{"formula": "K6NaMg7H8F13", "sg": "Pmm2", "xc": "r²SCAN", "minimum energy spacing between the highest and second-highest valence bands near the band edge [eV]": 1.67, "magnitude of the exchange splitting of the valence band edge [eV]": 0.00}
{"formula": "Mg2Hf2(CN2)3N2", "sg": "R-3m", "xc": "r²SCAN", "minimum energy spacing between the highest and second-highest valence bands near the band edge [eV]": 0.76, "effective hole mass m_h* along the direction of smallest mass [mₑ]": 1.82, "magnitude of the exchange splitting of the valence band edge [eV]": 0.00, "splitting between the top two valence bands at the VBM [eV]": 0.84}